First-principles data

V7Rh intermetallic (#229), ruthenium replacing rhodium (Ru_Rh), substituted fraction x = 1/4 | DFT-r2SCAN | ΔE_sub: 0.04 eV
Mg2Zn3S5 (C2) | DFT-HSE06 | volume per atom: 21.0 Å³/atom
Nb2Co2In intermetallic (#127), (101) facet, slab thickness = 7.0 Å | DFT-PBEsol | surface energy: 2.30 J/m2
TiCu3 intermetallic (#221) | DFT-HSE06 | DOS within ~0.4 eV of EF: 0.684 states/eV per atom | DOS spin polarization near EF: 40.56 % | maximum site-projected spin moment: 1.429 μ_B
RbKCl2 (Fm-3m) | DFT (LDA) | effective mass of electrons: 0.37 m₀
Ba2Au4ZnGe3 (P-4m2), neutral Au vacancy (site 1 of 3), 30-atom cell | DFT-PBEsol | DOS within ~0.4 eV of EF: 0.446 states/eV per atom
tantalum manganese germanide Ta2Mn3Ge (#166), molybdenum replacing tantalum (Mo_Ta), substituted fraction x = 1/8 | PBEsol+DMFT | largest screened d-shell local moment in the paramagnetic phase: 1.236 μ_B | maximum short-time (τ = 0) d-shell moment: 2.307 μ_B
Fe5Co7Pt2 intermetallic (#12), neutral iron antisite on the cobalt site (Fe_Co) (next to 6 Co, 7 Fe and 1 Pt), 28-atom simulation cell, with respect to the elemental phases | PET-OMat-S (machine-learned potential) | E_f: 0.04 eV
sanguite (KCuCl3) (#14), (001) facet, slab thickness = 8.6 Å | DFT-HSE06 (remark: not the ground state) | maximum site-projected spin moment: 0.620 μ_B
Ga8N3As4Sb (#156) | MGGAC | DOS within ~0.4 eV of EF: 0.064 states/eV per atom
calcium tin selenide CaSn2Se3 (#12) | DFT-PBEsol (remark: doubtful: it relaxed to a cell whose proportions differ from the given one's by over 8%) | lowest zone-center optical phonon frequency (negative if imaginary): 58.73 cm⁻¹
Ta2Nb2C3, (11-20) film, about 8 Å thick (on the ordered crystal's own axes), with V for the outermost Ta | DFT-HSE06 | net spin moment: 0.19 Bohr magnetons per atom
Au2GeBi2 (#2) | DFT-PBEsol (remark: without LO-TO splitting) | highest phonon wavenumber at q = 0 (without LO–TO splitting): 169 cm⁻¹
InAl4P3Sb2 (#160), (11-20) facet, slab thickness = 4.1 Å | r2SCAN+SOC (remark: doubtful: it includes the strain energy of another functional's geometry) | surface energy: 0.55 J/m2
ZrSn3S7Te (P3m1), neutral Sn vacancy (site 1 of 3), 36-atom cell | r2SCAN+D3(BJ) | DOS within ~0.4 eV of EF: 0.060 states/eV per atom
Mg2YIn3 (C2/m), Sn substituting for In (next to 4 In, 4 Mg and 4 Y), 1 in 18 | DFT-r2SCAN | cell parameter a: 4.548 Å | lattice parameter b: 13.92 Å | c-axis length: 4.464 Å | average bond length at the dopant site (12 nearest neighbors): 3.252 Å | volume change per atom: -0.048 %
mercury iodide HgI2, neutral missing mercury atom (v_Hg) in a sheet, 24-atom supercell, Hg-rich conditions | r2SCAN+rVV10 | E_f: 1.45 eV
Ru3Pt5Al8 (Pm-3m) | HSEsol | theoretical electronic band gap: 0.00 eV
silver copper oxide AgCuO2 (#14), (010) facet, slab thickness = 6.5 Å | DFT-HSE06 | theoretical minimum direct band gap: 0.712 eV
K2TeBr4I2 (#87), selenium replacing tellurium (Se_Te), substituted fraction x = 1/4 | RS-DDH | theoretical maximum bandgap in the neighbourhood of the Fermi energy: 2.804 eV | theoretical highest occupied to lowest unoccupied eigenvalue gap: 2.804 eV
Hf2ZrS4Se2 (#8), isolated sheet, 2 ML | HISS+SOC | theoretical electronic band gap: 1.81 eV
Cs2Sr2PAs (#99), silicon replacing arsenic (Si_As), 25% Si-doped | DFT-HSE06 | cell parameter a: 5.471 Å | c-axis length: 8.173 Å | average bond length at the dopant site (4 nearest neighbors): 3.203 Å | volume change per atom: 0.978 %
WCo2Pt intermetallic (#119), (100) facet, slab thickness = 7.3 Å | r2SCAN+rVV10 (remark: doubtful: it includes the strain energy of another functional's geometry) | surface energy: 3.25 J/m2
RhZn7 (Fm-3m), Pt substituting for Rh, 1 in 4 | DFT-r2SCAN | cell parameter a: 7.610 Å | average bond length at the dopant site (12 nearest neighbors): 2.706 Å | volume change per atom: 0.477 %